potassium sodium iron chloride (K₃NaFeCl₆) (R3̄c, no. 167), substitutional Rb impurity at the K site, 1 in every 12 substituted by r²SCAN+rVV10 => M_tot per cell 16 μB, largest atomic spin magnetic moment 3.619 μB
Ca5As4P4 (C2/m), neutral Ca vacancy (site 2 of 3), 26-atom cell by LDA (remark: doubtful: the moment doesn't fit the electron count, so bands are partly filled on this k-mesh) => M_tot per cell 1.054 μB, largest atomic spin magnetic moment 0.084 μB
D03 Fe₃Ge, substitutional Pt impurity at the Ge site, 1 in every 8 substituted by LDA (remark: doubtful) => M_tot per cell 49.4 μB
magnesium chromium oxide (MgCrO₄) (C2/m, no. 12), substitutional N impurity at the O site (site 3 of 5), 1 in every 32 substituted by r2SCAN => M_tot per cell 1 μB, largest atomic spin magnetic moment 0.591 μB
monoclinic CoPb₂TeO₆ (C2/m, no. 12), neutral Pb-site vacancy, supercell of 30 atoms by PBEsol => M_tot per cell 11 μB, largest atomic spin magnetic moment 2.643 μB
calcium magnesium titanium oxide (CaMgTi₂O₆) (R3, no. 146), substitutional Cu impurity at the Mg site, 1 in every 4 substituted by PBEsol => M_tot per cell 1 μB, largest atomic spin magnetic moment 0.602 μB
HfGeSi₂O₈ (Immm, no. 71), neutral Si-site vacancy, supercell of 48 atoms by HSE06 (remark: doubtful) => M_tot per cell 4 μB
Li₂SiTeO₆ (R3, no. 146), neutral Li-site vacancy (6-fold site), supercell of 70 atoms by r²SCAN+D3(BJ) => M_tot per cell 1 μB, largest atomic spin magnetic moment 0.089 μB
In3PAsSb (P-4m2), neutral In-on-As antisite, 24-atom cell by r2SCAN (remark: doubtful) => M_tot per cell 0.297 μB, largest atomic spin magnetic moment 0.046 μB
barium vanadium oxide (BaV₃O₈) (P2₁/m, no. 11), substitutional Pd impurity at the vanadium site (site 3 of 3), 1 in every 12 substituted by WC => M_tot per cell 3 μB, largest atomic spin magnetic moment 0.694 μB
Mg4TiSiO8 (C2/m), Al substituting for Si, 1 in 4 by r2SCAN => M_tot per cell 1 μB, largest atomic spin magnetic moment 0.089 μB
ReO3-type WO₃, substitutional Au impurity at the W site, 1 in every 8 substituted by MS-B86bl (remark: doubtful) => M_tot per cell 0.329 μB, largest atomic spin magnetic moment 0.022 μB
Lu2MnSe4 (I41/amd), Hf substituting for Lu, 1 in 8 by PBEsol (remark: doubtful: the moment doesn't fit the electron count, so bands are partly filled on this k-mesh) => M_tot per cell 19.22 μB, largest atomic spin magnetic moment 4.194 μB
AlGaPAs (P3m1, no. 156), substitutional Ge impurity at the P site, 1 in every 9 substituted by mTASK (remark: doubtful) => M_tot per cell 0.250 μB, largest atomic spin magnetic moment 0.041 μB
AlGa₇Te₂Se₆ (P3m1, no. 156), substitutional Cl impurity at the Se site (site 5 of 6), 1 in every 18 substituted by r²SCAN+D3(BJ) (remark: doubtful) => M_tot per cell 0.255 μB, largest atomic spin magnetic moment 0.022 μB
francium thallium tantalum oxide (Fr₂TlTaO₄) (Imm2, no. 44), neutral Tl-site vacancy, supercell of 32 atoms by r²SCAN+D3(BJ) => M_tot per cell 1 μB, largest atomic spin magnetic moment 0.170 μB
Ga₈TeSe₇ (P1, no. 1), substitutional Cl impurity at the Se site (site 3 of 7), 1 in every 14 substituted by HSE06+D3(BJ) (remark: doubtful) => M_tot per cell 0.000 μB, largest atomic spin magnetic moment 0.000 μB
Fr2GeP2 (Ibam), neutral P vacancy, 30-atom cell by r²SCAN+D3(BJ)-ATM => M_tot per cell 1 μB, largest atomic spin magnetic moment 0.163 μB
potassium sodium silver phosphide (KNa₂Ag₃P₂) (R3̄m, no. 166), substitutional Ni impurity at the Ag site, 1 in every 12 substituted by r²SCAN+rVV10 => M_tot per cell 1 μB, largest atomic spin magnetic moment 0.748 μB
sodium aluminum fluoride (NaAlF₄) (P2₁/m, no. 11), substitutional Zn impurity at the Al site, 1 in every 4 substituted by rMS-RPBEl => M_tot per cell 1 μB, largest atomic spin magnetic moment 0.229 μB
BiSeO (I4/mmm, no. 139), substitutional P impurity at the Se site, 1 in every 10 substituted by r²SCAN+D4 => M_tot per cell 1 μB, largest atomic spin magnetic moment 0.185 μB
strontium scandium ruthenium oxide (Sr₂ScRuO₆) (R3̄, no. 148), neutral Li interstitial, supercell of 30 atoms by r²SCAN-L (remark: not the ground state) => M_tot per cell 8 μB, largest atomic spin magnetic moment 1.810 μB
ferroelectric LiNbO3 (R3c), Se substituting for Nb, 1 in 8 by r2SCAN => M_tot per cell 1 μB, largest atomic spin magnetic moment 0.143 μB
Ru-Ir-Co compound Ru₃Ir₂Co₅ (P3m1, no. 156), substitutional Fe impurity at the Co site (site 1 of 5), 6.67% Fe-doped by PBEsol (remark: doubtful) => M_tot per cell 25.16 μB